Simulation summary

Within r²SCAN+D3(BJ)-ATM, SrMg5P4 (space group P-3m1) is found to have a volume of 21.0 Å³ per atom.
Y substituting for Mo in scheelite-type SrMoO4 (space group I41/a) (25% Y) was studied in DFT-PBEsol, where its net spin moment of the cell equals 3 μB and its largest spin moment on one atom equals 0.498 μB.
ZrTaSn<sub>2</sub>S<sub>8</sub> (space group P2/m, No. 10) was studied in MGGAC, where its density of states within about 0.4 eV of the Fermi level equals 0.233 states/eV per atom.
SrMgAu<sub>2</sub>Ga<sub>2</sub> (space group P-3m1, No. 164) was studied in DFT (r2SCAN) (remark: doubtful), where its density of states within about 0.4 eV of the Fermi level equals 0.367 states/eV per atom.
A neutral vacant S site (Vac<sub>S</sub>) (site 6 of 6) in Cd<sub>7</sub>HgS<sub>6</sub>Te<sub>2</sub> (space group P3m1, No. 156) (supercell size: 48 atoms) was studied in B1WC, where its theoretical widest gap near the Fermi level equals 0.865 eV and its theoretical gap between filled and empty levels equals 0.865 eV.
ScMnSi (space group P4/nmm, No. 129) was studied in DFT-PBEsol, where its density of states within about 0.2 eV of the Fermi level equals 0.793 states/eV per atom, its spin polarisation near the Fermi level equals -18.18 %, its shear modulus (Hill average) equals 62.55 GPa, its Young's modulus (Hill average) equals 159.9 GPa, its elastic constant C11 equals 162.4 GPa and its elastic constant C12 equals 115.0 GPa.
A two-dimensional (2D) nanosheet of HfZrS<sub>2</sub>Te<sub>2</sub> (space group Cm, No. 8) (2 monolayers) was studied in r²SCAN+D3(BJ)-ATM+SOC, where its cleavage energy equals 0.28 J/m².
Within DFT-PBEsol, a Na dopant on a Cr site (Na<sub>Cr</sub>) in Cr<sub>2</sub>GaC MAX phase (1 out of 16) (remark: doubtful: the cells may be in different spin or electronic states, so their differences needn't come from the stated change) is found to have a substitution energy of 2.68 eV.